Mg₅S₄Se (I4/mmm) by r2SCAN → V/N 18 Å³/atom
Pd₂Si₃ (P6₃/mmc), +2.4% strain along the [0001] axis, no transverse cell relaxation by rev-vdW-DF2 → electronic DOS in a window of about ±0.2 eV centered on the Fermi energy 0.317 states/eV per atom, ΔE vs. the undeformed cell 6.741 meV per atom, axial stress under uniaxial loading (tensile positive) 5.286 GPa
NO₂SbSr (Ima2) by PBEsol (remark: doubtful) → mh* (harmonic average over directions) 1.252 m_e
YGaCO (R-3m) by HSE06 → theoretical lowest direct bandgap 2.613 eV
AgF₄Rh (Cmmm) by HSE06+D3(BJ) → V/N 15 Å³/atom
Ru₂TaTi (Fm-3m) by PET-OMAD-S (machine-learned potential) (remark: without LO-TO splitting) → top zone-centre optical mode 236 cm⁻¹
AsCa₂Ge₄P₃ (Pm), [010], [001] shear strain component = +6.75% by r2SCAN+rVV10+SOC → electronic DOS in a window of about ±0.2 eV centered on the Fermi energy 0.068 states/eV per atom, ΔE vs. the undeformed cell 20.45 meV per atom, tangential stress 4.651 GPa
Ag₂BGaO₄ (I-4) by r2SCAN → conduction-band effective mass 0.31 m_e
LaSeSiY (R3m) by r2SCAN → E_f -1.5 eV/atom
purple plague (Al₂Au) (Fm-3m), under biaxial strain of -1.5% in the (111) plane by r2SCAN-L → theoretical E_gap 0.0 eV; vs experiment: unstrained Al2Au (Fm-3m): band gap = 0 eV (a metal, no gap)
CaCdZnS3 (Cm) by r2SCAN+D3(BJ)-ATM → conduction-band effective mass 0.26 m_e
HgMgS₂ (P-4m2) by LDA (VWN) → mh* (harmonic average over directions) 0.315 m_e